Simulation summary

(001) LaCoGe surface (P4/nmm, No. 129) | r2SCAN | surface energy 0.43 J/m²
Ta2CS2 (P-3c1, No. 165) | r2SCAN+rVV10 | theoretical band gap 0.00 eV